Crystal	Case	Method	Closest Li–H distance [Å]
one Li adatom on free-standing monolayer h-BN with a four-atom hole (one N and its three neighbours) whose 6 rim atoms each carry one H	at the transition state for passing through	r²SCAN+rVV10	1.95